PtNb7 in I4/mmm was studied in DFT-LDA, where its DOS near E_F (about ±0.2 eV) equals 0.822 states/eV per atom.
Ag6Au2Mn in P-1 (+2% strain along [100], no Poisson relaxation) was studied in DFT (PBEsol), where its DOS near E_F (about ±0.2 eV) equals 0.348 states/eV per atom, its degree of spin polarisation around E_F equals -19.24 %, its maximum atom-resolved spin moment equals 4.130 μB, its E(ε) − E(0) equals 3.160 meV/atom and its uniaxial stress σ (positive in tension) equals 3.045 GPa.
B19 RhMo (uniaxially strained by -2.4% along [100]) was studied in v2-sregTM, where its DOS near E_F (about ±0.2 eV) equals 0.837 states/eV per atom and its average v_F equals 4.758 10⁵ m/s.
AgReF6 in R-3 was studied in DFT (PBEsol), where its DOS near E_F (about ±0.2 eV) equals 0.842 states/eV per atom, its degree of spin polarisation around E_F equals 100 % and its maximum atom-resolved spin moment equals 1.638 μB.
Within DFT-LDA, Sn6Ag2AuPd in P2 (+1.6% strain along [100], no Poisson relaxation) is found to have a DOS near E_F (about ±0.2 eV) of 0.406 states/eV per atom.
Pt2SrSiGe in I4mm was studied in DFT-LDA, where its DOS near E_F (about ±0.2 eV) equals 0.527 states/eV per atom.
Pd2Rh7Ni in C2 (+1.6% (001) biaxial strain, out-of-plane dimension fixed) was studied in r2SCAN meta-GGA, where its DOS near E_F (about ±0.2 eV) equals 1.403 states/eV per atom, its degree of spin polarisation around E_F equals -1.95 % and its maximum atom-resolved spin moment equals 1.016 μB.
PtRh2Cd6 in P-3m1 was studied in DFT-LDA, where its DOS near E_F (about ±0.2 eV) equals 0.418 states/eV per atom.